Simulation summary

With DFT (r2SCAN), we obtain for SrYAu2Zn2 (P-3m1) an Au–Zn nearest-neighbor distance of 2.62 Å, an Y–Au nearest-neighbor distance of 3.08 Å and a Sr–Zn nearest-neighbor distance of 3.42 Å.

With DFT (r2SCAN), we obtain for La2Y3Ga4 (P21/c) an average volume per atom of 27 Å³/atom.

Calculations on Ti₃O₈S (P1) with r²SCAN+U yield a m_e* (20° from c*) of 2.0 mₑ, a conduction-band effective mass at 12° from [11̄0] of 3.1 mₑ and a conduction-band effective mass at 16° from [110] of 7.7 mₑ.

Calculations on VCdNaO₄ (Cmcm) with DFT (r2SCAN) yield a mean Bader atomic volume of sodium of 8.0 Å^3, a mean Bader atomic volume of cadmium of 16.6 Å^3, a mean Bader atomic volume of vanadium of 7.3 Å^3 and a mean Bader atomic volume of oxygen of 15.8 Å^3.

With DFT (r2SCAN), we obtain for Tl2CuF4 (I4/mmm) a ΔH_f of -1.9 eV/atom.

With r²SCAN+rVV10, we obtain for K4CuAuSb2 (C2/m) a hole effective mass m_h* at 6° from [001] of 1.6 mₑ, an effective hole mass along a direction tilted 6° from the normal to the b–c plane of 1.9 mₑ and a hole eff. mass (b direction) of 2.1 mₑ.

With DFT (r2SCAN), we obtain for BaPdAuZn (R3m) a 3d-projected electron count per Zn site in the occupied bands of 10 and an occupied Zn 3d band center relative to the Fermi level of -7.38 eV.

Calculations on SrCaZn2F8 (I-4) with DFT (r2SCAN) yield an avg. Bader charge (Sr) of 1.73 e, an avg. Bader charge (Ca) of 1.71 e, an avg. Bader charge (Zn) of 1.49 e and an avg. Bader charge (F) of -0.80 e.

With r²SCAN+U+rVV10, we obtain for VCoTlCl₆ (C2) a hole mass 2° off [101̄] of 5.2 mₑ, a hole eff. mass (b direction) of 12 mₑ and a hole mass 8° off [101] of 20 mₑ.

Calculations on RuSc₂B₆ (Pbam) with DFT (r2SCAN) yield a D(E_F) of 0.10 per eV per atom.

With r²SCAN+U, we obtain for UTlCsCl₆ (P3̄1c) a mean Bader atomic volume of cesium of 41.1 Å^3, a mean Bader atomic volume of thallium of 34.4 Å^3, a mean Bader atomic volume of uranium of 19.1 Å^3 and a mean Bader atomic volume of chlorine of 35.4 Å^3.

Calculations on Mn₂FeV₃P₆O₂₄ (P1) with r²SCAN+U yield an avg. Bader charge (Mn) of 1.64 e, an avg. Bader charge (Fe) of 2.07 e, an avg. Bader charge (V) of 2.25 e, an avg. Bader charge (P) of 3.90 e and an avg. Bader charge (O) of -1.48 e.

With DFT (r2SCAN), we obtain for La2Pd4AuSb3 (P-4m2) a CIE L* of 74, an a* coordinate in CIELAB color space of -3, a CIELAB yellow-blue coordinate b* of 7 and a CIELAB chroma of 7.

Calculations on Ta₂Cu₃Li₃S₈ (I222) with DFT (r2SCAN) yield a ΔH_f of -1.0 eV/atom.

With DFT (r2SCAN), we obtain for In₃AgLa₂ (Cm) an elastic constant C11 of 97.3 GPa, an elastic constant C12 of 41.2 GPa, an elastic constant C13 of 28.4 GPa, an elastic constant C22 of 106 GPa, an elastic constant C23 of 42.2 GPa and an elastic constant C33 of 105 GPa.

With r²SCAN+rVV10, we obtain for V₂IrS₆ (P1̄) an average volume per atom of 18 Å³/atom.

Calculations on MnPd12Au3 (P4/mmm) with DFT (r2SCAN) yield a magnetization M of 0.5 μB/atom.

With DFT (r2SCAN), we obtain for Ca12Rh5 (I4/m) a 4d-projected electron count per Rh site in the occupied bands of 9.1 and an occupied Rh 4d band center relative to the Fermi level of -1.62 eV.

With r²SCAN shifted to the HSE06 gap, we obtain for ZnHgS₂ (I4̄2d) a calculated excess of the optical onset over the energy gap of 0.06 eV, an energy at which direct absorption first reaches 10 per micrometre of 2.88 eV, a direct absorption coefficient at 589 nm of 5.3 per μm and an ideal solar cell efficiency for a 0.5 μm thick absorber with direct absorption only of 28.1 %.

Calculations on SnNiOS (P1̄) with DFT (r2SCAN) yield a ΔH_f of -0.7 eV/atom.

Calculations on Tl2MnF8 (P-1) with r²SCAN+U yield a calculated band gap in the presence of spin-orbit coupling of 0.00 eV.

With hybrid DFT (HSE06), we obtain for LaP5 (P21/m) a calculated band gap of 0.5 eV.

Calculations on NiV3S6 (P-1) with DFT (r2SCAN) yield a 3d-projected local density of states at the Fermi level per eV per nickel atom of 0.32, a 3d-projected local density of states at the Fermi level per eV per vanadium atom of 0.97 and a 3p-projected local density of states at the Fermi level per eV per sulfur atom of 0.14.

With DFT (r2SCAN), we obtain for ZnPt₂NiSc₂ (Ibam) an absorptive part of the interband relative permittivity at 0.5 eV of 61, an absorptive part of the interband relative permittivity at 0.75 eV of 70, an absorptive part of the interband relative permittivity at 1 eV of 49, an absorptive part of the interband relative permittivity at 1.25 eV of 31, an absorptive part of the interband relative permittivity at 1.5 eV of 33 and an absorptive part of the interband relative permittivity at 2 eV of 23.